Computed values

DFT-r2SCAN predicts that HfIrGa (space group Pnma) has a field gradient Vzz (Ir) of 24.5 ×10²¹ V/m² and a field gradient's asymmetry (Ir) of 0.83.

DFT-r2SCAN gives Au1 Ga3 La4 (space group Pmm2) a field gradient Vzz (Au) of 19.9 ×10²¹ V/m², a field gradient's asymmetry (Au) of 0.46, a quadrupole coupling size (Au) of 264 MHz and a highest NQR line (Au) of 136 MHz.

DFT-r2SCAN gives Pt2 Y3 Zn9 (space group Immm) a field gradient Vzz (Pt) of -19.7 ×10²¹ V/m² and a field gradient's asymmetry (Pt) of 0.91.

DFT-r2SCAN gives Hf1 Ir1 Pt1 (space group Cmcm) a field gradient Vzz (Hf) of -16.2 ×10²¹ V/m², a field gradient's asymmetry (Hf) of 0.09, a quadrupole coupling size (Hf) of 1319 MHz, a highest NQR line (Hf) of 282 MHz, a field gradient Vzz (Ir) of 20.3 ×10²¹ V/m² and a field gradient's asymmetry (Ir) of 0.96.

DFT-r2SCAN gives the 197Au nuclear gamma resonance (NGR) spectrum of Au2 Ni1 Pd1 (space group P4/mmm) a quadrupole splitting (Au) of -0.21 mm/s, a field gradient Vzz (Au) of -1.83 ×10²¹ V/m² and a field gradient's asymmetry (Au) of 0.62.

HSE06 + spin-orbit coupling predicts that Ge1 Se1 Te3 Zr1 (space group Cmc21) has a undoped Seebeck coefficient (600 K) of -10 μV/K and a undoped Seebeck coefficient (900 K) of 3 μV/K.

r2SCAN with HSE06 band edges gives N on O's site in Zr3O3N2 (space group Cm) (site 2a at 0.55 0 0.01, in the growth that favours it most) (remark: further charges may be stable) a formation energy with Fermi level at valence band top (charge 0) of 1.98 eV.

DFT-r2SCAN predicts that the 197Au Mössbauer spectrum of NiAu2Zn4 (space group I4/mmm) has a quadrupole splitting (Au) of -0.60 mm/s, a field gradient Vzz (Au) of -5.65 ×10²¹ V/m² and a field gradient's asymmetry (Au) of 0.00.

r2SCAN with HSE06 band edges predicts that a hydrogen interstitial defect in Ba4 O10 Ti3 (space group Fmm2) (under the most favorable growth conditions for the defect) has a formation energy with Fermi level in mid gap of 0.28 eV.

DFT-r2SCAN gives ordered Cs0.5Rb0.5InPb (space group P4mm) a states at Fermi level with spin-orbit coupling of 0.11 per eV per atom.

r2SCAN + spin-orbit coupling predicts that holes in 21H-SiC (space group P3m1) has a Seebeck coefficient at 600 K (doping 1e+18 per cm³) of 703 μV/K, a Seebeck coefficient at 600 K (doping 1e+19 per cm³) of 505 μV/K, a Seebeck coefficient at 600 K (doping 1e+20 per cm³) of 311 μV/K and a Seebeck coefficient at 600 K (doping 1e+21 per cm³) of 133 μV/K.

r2SCAN + spin-orbit coupling predicts that CrCo2Ni (space group R-3m) has a magnetic anisotropy constant of 0.55 MJ/m³ and a magnetic anisotropy energy of 0.051 meV per magnetic atom.

DFT-r2SCAN gives Ba3 Ge3 Pt1 (space group C2/m) a field gradient Vzz (Pt) of 26.0 ×10²¹ V/m² and a field gradient's asymmetry (Pt) of 0.75.

DFT-r2SCAN predicts that R-niobium(V) oxide has a rms displacement along one axis at 298 K (Nb) of 0.061 Å and a rms displacement along one axis at 298 K (O) of 0.094 Å.

DFT-r2SCAN predicts that Al1 Ge1 La2 (space group P21/m) has a field gradient Vzz (Al) of 1.95 ×10²¹ V/m², a field gradient's asymmetry (Al) of 0.95, a quadrupole coupling size (Al) of 6.92 MHz, a highest NQR line (Al) of 1.84 MHz, a field gradient Vzz (Ge) of -2.89 ×10²¹ V/m² and a field gradient's asymmetry (Ge) of 0.49.

r2SCAN with hybrid band edges predicts that GaN covered by a-Ba0.9Ti0.1O1.1 (remark: a learned potential made the glass; this method missed its lab check) has a hole barrier of -0.082 eV.

r2SCAN + spin-orbit coupling predicts that Eu2 Ge1 I6 (space group P-31m) has a magnetic anisotropy constant of 0.087 MJ/m³ and a magnetic anisotropy energy of 0.10 meV per magnetic atom.

r2SCAN + spin-orbit coupling gives Cr1 Fe2 V3 (space group P4/mmm) an orbital moments (spins along c, Cr) of -0.006 μB, an orbital moments (spins along c, Fe) of 0.042 μB, an orbital moments (spins along a, Cr) of -0.005 μB and an orbital moments (spins along a, Fe) of 0.041 μB.

r2SCAN with HSE06 band edges gives a niobium dopant on a molybdenum site in Mo1 O12 Se3 Y2 (space group P-1) (under the most favorable growth conditions for the defect) (remark: further charges may be stable) a formation energy with Fermi level at valence band top (charge -1) of 2.85 eV.

DFT-HSE06 gives a selenium-on-indium antisite defect in Ge1 In2 Se1 (space group I-42d) a transition level above valence band (+1/0) of 0.02 eV, a transition level below conduction band (+1/0) of 0.47 eV, a transition level above valence band (0/-1) of 0.47 eV and a transition level below conduction band (0/-1) of 0.02 eV.

DFT-HSE06 gives Ba4 Lu1 Mn3 O12 (space group R-3m) a sizes of the largest moments within atomic spheres (Mn) of 2.69 μB and a sizes of the largest moments within atomic spheres (O) of 0.13 μB.

DD-RSH-CAM gives an antimony self-interstitial in F1 O2 Sb1 (space group Cc) a transition level below conduction band (+3/+1) of 1.05 eV.

r2SCAN + spin-orbit coupling predicts that Zr2N2S (space group P63/mmc) (remark: The undoped crystal's own electrons and holes change the coefficient by 10 μV/K or more up to 10¹⁸ per cm³ at 900 K, and the second set's often at heavier doping and lower temperature too. Those values hang on the gap, and on giving electrons and holes the same relaxation time. r2SCAN usually makes a gap too narrow. HSE06 gives these bands a gap of 1.43 eV) has a undoped Seebeck coefficient (c, 900 K) of 226 μV/K.

r2SCAN + spin-orbit coupling predicts that YMnPt6 (space group P4/mmm) has a magnetic anisotropy constant of 0.79 MJ/m³, a magnetic anisotropy energy of 0.64 meV per magnetic atom, a magnetic anisotropy field of 4.6 T, a magnetic hardness parameter of 2.33 and a bound on the energy product of 37 kJ/m³.

r2SCAN with HSE06 band edges gives F on O's site in Li8Nb2O9 (space group P-1) (site 2i at 0.02 0.36 0.86) (remark: further charges may be stable) a classical barrier to nonradiative capture (hole capture at charge 0) of 2.04 eV.

r2SCAN + spin-orbit coupling gives Co1 Ir3 La2 P4 (space group P-4m2) a magnetic anisotropy constant of 1.09 MJ/m³ and a magnetic anisotropy energy of 1.1 meV per magnetic atom.

DFT-r2SCAN predicts that Ba5Ir2 (space group C2/c) has a field gradient Vzz (Ir) of -10.0 ×10²¹ V/m², a field gradient's asymmetry (Ir) of 0.46, a quadrupole coupling size (Ir) of 198 MHz and a highest NQR line (Ir) of 103 MHz.

r2SCAN+rVV10 predicts that Ir1 S8 Ti3 (space group R-3m) has a field gradient Vzz (Ir) of -19.6 ×10²¹ V/m² and a field gradient's asymmetry (Ir) of 0.01.

r2SCAN+rVV10 shifted to the HSE06 gap predicts that Ba1 S6 (space group Pbca) has a direct absorption at 589 nm of 2.6 per μm.

r2SCAN + spin-orbit coupling gives Ni5PdGa2 (space group Pbam) a magnetic anisotropy constant of 0.014 MJ/m³ and a magnetic anisotropy energy of 0.0016 meV per magnetic atom.

r2SCAN with hybrid band edges gives SiGe covered by a-Ti0.8Si0.2O2 (remark: a learned potential made the glass; this method failed its lab check) an electron barrier of 0.961 eV.

r2SCAN0 predicts that Ti2AlC MAX phase (space group P63/mmc) has a formation energy of -0.83 eV/atom.